DFT results

At the r2SCAN+D4 level, chlorine substituting for selenium (site 2 of 8) in trigonal ordered In₀.₁₂₅Ga₀.₆₂₅Al₀.₂₅Se in P3m1, trigonal (4.17% Cl substitution) (remark: doubtful) shows a total spin moment per cell of 0.499 Bohr magnetons and a largest single-site spin moment (m_max) of 0.040 Bohr magnetons.
According to PBEsol, antimony substituting for sulfur in a sheet of ordered InSe₀.₅S₀.₅ (11.1% Sb substitution) has a total spin moment per cell of 1 Bohr magnetons and a largest single-site spin moment (m_max) of 0.158 Bohr magnetons.
According to PBEsol, V substituting for Sn in kesterite Cu2ZnSnSe4 in I-4 (1 in 4) has a total spin moment per cell of 0.955 Bohr magnetons and a largest single-site spin moment (m_max) of 1.262 Bohr magnetons.
According to PBEsol, germanium substituting for indium in rhombohedral ordered In₀.₅Ga₁.₅S₃ in R3, rhombohedral (1-in-4 replacement) (remark: doubtful) has a total spin moment per cell of 0.000 Bohr magnetons and a largest single-site spin moment (m_max) of 0.000 Bohr magnetons.
At the PBEsol level, a neutral nitrogen-site vacancy (next to 3 Ge) in tetragonal Ge₅HfN₈ in I4̄, tetragonal (28-atom host supercell) (remark: doubtful) shows a total spin moment per cell of 0.480 Bohr magnetons and a largest single-site spin moment (m_max) of 0.076 Bohr magnetons.
According to r2SCAN, oxygen substituting for fluorine in cubic ZnZrF₆ (zinc hexafluorozirconate) in Fm3̄m, cubic (16.7% O substitution) has a total spin moment per cell of 1 Bohr magnetons and a largest single-site spin moment (m_max) of 0.795 Bohr magnetons.
At the PBEsol level, lead substituting for bismuth (site 3 of 4) in a sheet of ordered Sn₀.₅Ge₀.₅Bi₂Se₄ (12.5% Pb substitution) (remark: doubtful: the moment doesn't fit the electron count, so bands are partly filled on this k-mesh) shows a total spin moment per cell of 0.781 Bohr magnetons and a largest single-site spin moment (m_max) of 0.076 Bohr magnetons.
According to TPSS, Sb substituting for Mg in MgCr2O4 in I41/amd (1 in 4) (remark: doubtful) has a total spin moment per cell of 0.101 Bohr magnetons and a largest single-site spin moment (m_max) of 2.836 Bohr magnetons.